1. rhombohedral Al4C3, +3.6% biaxial strain parallel to (11-20): PBE (remark: doubtful) CBM effective mass 0.32 mₑ
2. HLuO2 (Pmn21, orthorhombic): PBE Voigt–Reuss–Hill shear modulus 62.87 GPa, Young's modulus (Voigt–Reuss–Hill average) 157.8 GPa, Voigt-Reuss-Hill Poisson ratio ν_VRH 0.255, longitudinal wave speed cL in a polycrystal 4.970 km/s, polycrystalline transverse sound velocity 2.851 km/s
3. Bi2O2S (I4/mmm, tetragonal), same cell size and shape as Bi2O2Se: PBEsol elastic modulus C11 149.4 GPa, elastic modulus C12 61.35 GPa, elastic modulus C13 31.51 GPa, elastic modulus C33 119.5 GPa, elastic modulus C44 -12.17 GPa
4. VInSr2O6 (Fm-3m, cubic), shear strain of +2.25% between the [110] and [001] directions: PBEsol hole effective mass (harmonic mean over directions) 1.220 mₑ, strain energy per atom 1.291 meV per atom, tangential stress 1.458 GPa